Q: What does r2SCAN+SOC give for LiSrCrF6 (P312)?
A: The local orbital moment on Cr for spin quantisation along the c axis is -0.026 μB and the Cr orbital magnetic moment (spin quantization axis along [1 −1 0]) is -0.026 μB.

Task: estimate the r2SCAN result for AcAsO4 (P2_1/c).
Answer: minimum As–O interatomic distance 1.68 Å and minimum Ac–O interatomic distance 2.57 Å

Task: estimate the r2SCAN result for NbFeRh14 (P4/mmm).
Answer: average Bader volume of Nb 11.6 Å3, average Bader volume of Fe 10.1 Å3 and average Bader volume of Rh 14.3 Å3

Q: What does r2SCAN give for TlBa2LaCu2O7 (Pmm2)?
A: The atomic volume is 14.9 Å³/atom.

Task: estimate the r2SCAN result for LaNi2Cu10 (Fmmm).
Answer: optical dielectric constant (real part, 633 nm) -7.7 and dielectric loss factor ε″ at 633 nm wavelength 18

Task: estimate the r2SCAN+U+rVV10 result for C3H9F6N3O2V2 (P222_1).
Answer: minimum N–H interatomic distance 1.03 Å, minimum C–H interatomic distance 1.08 Å, minimum V–O interatomic distance 1.59 Å, minimum H–F interatomic distance 1.69 Å and minimum V–F interatomic distance 1.91 Å

Q: What does r2SCAN give for LaCu13 (Fm-3c)?
A: The atomic volume is 13.5 Å³/atom.

Task: estimate the r2SCAN result for BaAu2Al2 (C2/c).
Answer: single-crystal elastic constant C11 97.5 GPa, single-crystal elastic constant C12 69.5 GPa, single-crystal elastic constant C13 50.4 GPa, single-crystal elastic constant C22 82.1 GPa, single-crystal elastic constant C23 50.0 GPa and single-crystal elastic constant C33 87.1 GPa

Task: estimate the r2SCAN result for YRu4Sb12 (Im-3).
Answer: EFG asymmetry parameter η at the Sb site 0.44, Sb quadrupolar coupling constant CQ (absolute value) 253 MHz and highest Sb NQR frequency 73.4 MHz

Task: estimate the r2SCAN result for UMn2Al10 (Cmcm).
Answer: average QTAIM charge of U 1.14 e, average QTAIM charge of Mn -1.97 e and average QTAIM charge of Al 0.28 e

Task: estimate the r2SCAN result for Ga5Sn (Cmmm).
Answer: imaginary dielectric function ε2 (interband only) at 0.5 eV 96, imaginary dielectric function ε2 (interband only) at 0.75 eV 53, imaginary dielectric function ε2 (interband only) at 1 eV 49, imaginary dielectric function ε2 (interband only) at 1.25 eV 54, imaginary dielectric function ε2 (interband only) at 1.5 eV 47 and imaginary dielectric function ε2 (interband only) at 2 eV 25

Q: What does r2SCAN give for Sr12Zn6In (Im-3) (remark: metallic, and in good metals electrons carry most of the heat)?
A: The ratio of bulk modulus to shear modulus is 1.96, the longitudinal wave speed cL is 2.94 km s⁻¹, the speed of sound (transverse waves) is 1.62 km s⁻¹, the Debye-averaged speed of sound is 1.80 km s⁻¹, the Debye temperature TD is 161 K and the κ_min is 0.31 W/(m K).

Q: What does r2SCAN give for RuAuZn2 (P4/mmm)?
A: The mean imaginary part of the interband dielectric function from 800 to 2500 nm is 28.

Q: What does r2SCAN give for ZnScF5 (C2/c)?
A: The Sc quadrupolar coupling constant CQ (absolute value) is 17.7 MHz and the highest Sc NQR frequency is 3.65 MHz.

Q: What does GW (G₀W₀@r2SCAN) give for Ag3Cu3P2S8 (P1)?
A: The Z(VBM) is 0.73 and the quasi-particle pole strength at the conduction band bottom is 0.78.

Q: What does r2SCAN give for Ir6Zn5Si (Immm)?
A: The small-sphere absorption in water over the 400–700 nm range is 18 μm²/μm³ and the small-sphere absorption in water over the 700–1350 nm range is 8.5 μm²/μm³.